- SrCaSn₆ [P4/mmm]: r2SCAN meta-GGA reflectance at 450 nm 80 %, reflectance at 550 nm 84 %, reflectance at 633 nm 84 %, reflectance at 650 nm 83 %
- Eu₃GdO₄Cl₄ [Pmm2]: r2SCAN meta-GGA magnetization 1.37 T